Computed values

* CInTi2Y (P4/mmm, No. 123): WC DOS near EF (about ±0.2 eV) 0.829 states/eV per atom